DFT results

We ran DD-RSH-CAM on an Ir-for-Zn substitution (IrZn) in Zn<sub>4</sub>SeS<sub>3</sub> [P-43m] (ordered alloy) and found that its distance from the Ir atom to its nearest neighbour, S (charge -1) is 2.31 Å, its displacement of the Ir atom from the lattice site (charge -1) is 0.42 Å, its distance from the Ir atom to its nearest neighbour, S (charge -2) is 2.32 Å and its displacement of the Ir atom from the lattice site (charge -2) is 0.74 Å.